DFT results

With PBE0, we obtain for BaSi7P10 (P1) (-0.8% biaxial strain in the (001) plane) a calculated band gap of 1.98 eV.
With SCAN, we obtain for AuTlCl4 (C2/m) (fixed AuTlBr4 cell) a calculated band gap of 1.94 eV.
Calculations on Sn2HfPbO6 (P4mm) with HSE06 yield a calculated band gap of 2.81 eV.
With r²SCANh, we obtain for Sn3HfS3Se5 (P3m1) ((0001)-plane biaxial strain: -1%) a calculated band gap of 1.39 eV.
With HSE06, we obtain for LaW2Si2C (P4/mmm) a calculated band gap of 0.00 eV.
Calculations on CoS (I4/m) with HSE06 yield a calculated band gap of 0.00 eV.
With r²SCAN+SOC, we obtain for HfPdGa (P-62m) a calculated band gap of 0.00 eV.
Calculations on In2NP (P3m1) with HSE06 yield a calculated band gap of 0.00 eV.
With evGW0@r²SCAN, we obtain for wolframite-type ScTaO4 ([010] axis strained uniaxially by +1.2%) a calculated band gap of 6.40 eV.
Calculations on C10H18Br2N4Se2Sn (P-1) with rVV10 yield a calculated band gap of 2.98 eV.
With PBEsol+SOC, we obtain for FeCo2Ge (P4/mmm) a calculated band gap of 0.00 eV.
With PBEsol, we obtain for Mo2VSi2 (P4/mbm) (-2.4% biaxial strain in the (001) plane) a calculated band gap of 0.00 eV.
Calculations on C16H2Br2F10N4 (P-1) (under an applied pressure of 6 GPa) with HSE06+D3 yield a calculated band gap of 2.38 eV.
Calculations on Mg2LuSbO6 (R3) with DD-PBE0 yield a calculated band gap of 6.04 eV.
Calculations on a sheet of SnZnSe2 with HSE06@PBE yield a calculated band gap of 2.03 eV.
With HSE06+D3, we obtain for ScBi3Sb2Te9 (P3m1) a calculated band gap of 0.66 eV.
Calculations on Hf2TiTe6 (C2/m) (-1% biaxial strain in the (100) plane) with HSE06+D3(BJ) yield a calculated band gap of 0.00 eV.
Calculations on Sb4TeSe3Cl4 (P3m1) (-0.8% biaxial strain in the (0001) plane) with HSE06+D3 (remark: doubtful: the k-points may have missed a band edge, or a crossing of bands) yield a calculated band gap of 1.68 eV.
Calculations on C4H8N2O2Se (P-1) (ε = +3% along [010], all other strain components zero) with DSH yield a calculated band gap of 5.13 eV.
Calculations on GaAsAl4N2P4 (Cm) (fixed InGaAl4N2P4 cell) with DD-RSH-CAM yield a calculated band gap of 1.20 eV.
Calculations on BaSrTi2Sn4O12 (I4mm) ((001) plane strained biaxially by +2%, remaining dimensions unchanged) with M06-2X yield a calculated band gap of 5.31 eV.
With HSE06, we obtain for RbAmO2F2 (R-3m) ((11-20)-plane biaxial strain: +1.5%) (remark: doubtful) a calculated band gap of 2.74 eV.
Calculations on Zr2HfWN4 (C2/m) with LDA yield a calculated band gap of 0.00 eV.
With vdW-DF2, we obtain for W2SnS6 (P3m1) ((0001)-plane biaxial strain: -1%) a calculated band gap of 0.00 eV.
Calculations on Ag2NiAu (P4/mmm) (under an applied pressure of 1.5 GPa) with r2SCAN yield a calculated band gap of 0.00 eV.
Calculations on La4As2SSe2 (C2/m) ([010] axis strained uniaxially by +1%) with HSE06 yield a calculated band gap of 0.00 eV.
Calculations on K4Ta3NbO12 (Im-3m) with r²SCAN-L yield a calculated band gap of 2.12 eV.
With mBEEF, we obtain for Hf2Ir2CoNiAl2 (P-4m2) a calculated band gap of 0.00 eV.
Calculations on CoNiAg6 (Cmmm) with HSE06 yield a calculated band gap of 0.00 eV.
With HSE06, we obtain for Au5Si3 (P4/mmm) a calculated band gap of 0.00 eV.
Calculations on L12 FePt3 ((001)-plane biaxial strain: -1.6%) with LDA (remark: not the ground state) yield a calculated band gap of 0.00 eV.
With HSE06, we obtain for BaCaSnBiO6 (F-43m) (under an applied pressure of 3 GPa) a calculated band gap of 0.00 eV.